DFT results

crystal; space group; method; ΔHf [eV per atom]; experiment
ScW15Rh48; #42; r²SCAN; -0.31; -
K2NiF4-type C2S; #139; r²SCAN; -3.17; Ca2SiO4 (orthorhombic): formation enthalpy = -2318 kJ/mol, or -3.432 eV/atom